Task: estimate the DFT-LDA result for Mg2SbAs3 in Cmc21.
Answer: median energy of optical transitions 2.822 eV

Q: What does r²SCAN+D3(BJ) give for monoclinic HfSn2S6 in C2/m?
A: The median energy of optical transitions is 5.788 eV.

Q: What does evGW0@r²SCAN give for triclinic YCuMoWO8 in P1?
A: The median energy of optical transitions is 6.623 eV.

Task: estimate the GGA-PBEsol result for CuAg3TiTe4 in I222.
Answer: median energy of optical transitions 2.751 eV and mixing energy relative to Cu4TiTe4 and Ag4TiTe4 in the I-42m structure -9.683 meV per atom

Q: What does GW (G0W0 from HSE06) give for orthorhombic CaAg2GeS4 in I222?
A: The median energy of optical transitions is 6.754 eV.

Q: What does GGA-PBEsol give for Ga incorporated on the Al sublattice (Ga_Al) (site 2 of 2) in orthorhombic BaAl4O7 in Pmn2_1 (6.25% Ga substitution)?
A: The median energy of optical transitions is 10.62 eV.

Task: estimate the r²SCAN-L result for monoclinic MgSnGeO3 in Cm.
Answer: median energy of optical transitions 5.242 eV

Task: estimate the r²SCAN result for beta-ruthenium tetraphosphide in P-1.
Answer: median energy of optical transitions 4.331 eV

Task: estimate the HSE06+BSE result for rhombohedral MgSbSe3 in R-3.
Answer: median energy of optical transitions 4.707 eV

Q: What does GGA-PBEsol give for orthorhombic BaLuCuS3 in Cmcm?
A: The median energy of optical transitions is 5.248 eV.

Task: estimate the HSE result for monoclinic Na5CuAs2 in C2/m.
Answer: median energy of optical transitions 3.957 eV

Task: estimate the rev-vdW-DF2 result for Pd2SiGeSe6 in Cm.
Answer: median energy of optical transitions 2.959 eV, mixing energy relative to PdGeSe3 and PdSiSe3 in the C2/m structure 1.045 meV per atom and orientationally averaged effective hole mass (harmonic average) 1.186 m₀

Q: What does mTASK give for monoclinic Zn2SbPI2 in Pm?
A: The median energy of optical transitions is 5.926 eV.

Task: estimate the r²SCAN result for Cu2ZnGeS2Te2 in P1.
Answer: median energy of optical transitions 3.641 eV

Task: estimate the HSE06+BSE result for monoclinic Li8ZnCdN4 in P2/m.
Answer: median energy of optical transitions 4.743 eV

Q: What does B3PW91 give for cubic SiC2N4 in Pn-3m?
A: The median energy of optical transitions is 8.074 eV.